Calculated properties

At the HSE06 (partly with r2SCAN force constants) + T-matrix and Boltzmann transport level, a Br_C center in 4H-SiC (4H, hexagonal carbon site, +3 charge state, defect density 1e20 cm⁻³, electron-phonon scattering neglected) (remark: the same calculation in r2SCAN missed its lab check on dopants that give free carriers; the defect's scattering is probably a little low; from a small supercell, whose images affect the defect strongly) shows a κ_lat perpendicular to c at 300 K of 180 W/m-K and a c-axis lattice thermal conductivity κ_L at 300 K of 158 W/m-K.